Calculated properties

Compound & Symmetry & Theory & Result \\
\hline
Pb(PF$_{6}$)Br & P1, no. 1 & r²SCAN & Br NQCC (absolute value) 173 MHz; highest ν$_{NQR}$(Br) 87.4 MHz \\
ScPd$_{3}$Au$_{3}$ & R$\bar{3}$, no. 148 & r²SCAN & scandium 3d density of states at the Fermi energy per eV per scandium atom 0.67; palladium 4d density of states at the Fermi energy per eV per palladium atom 0.29; gold 5d density of states at the Fermi energy per eV per gold atom 0.11 \\